Calculated properties

antimonselite (antimony triselenide), substitutional Mo on the Sb site (MoSb), Wyckoff position 4c, coordinated by 5 Se at an average distance of 2.84 Å | DFT-HSE06 (remark: this charge state isn't settled) | r_min(Mo–Se), charge state q = +3: 2.25 Å | molybdenum displacement from the lattice site in the +3 charge state: 0.72 Å | r_min(Mo–Se), charge state q = +2: 2.25 Å | molybdenum displacement from the lattice site in the +2 charge state: 0.77 Å | r_min(Mo–Se), charge state q = 0: 2.48 Å | molybdenum displacement from the lattice site in the 0 charge state: 0.24 Å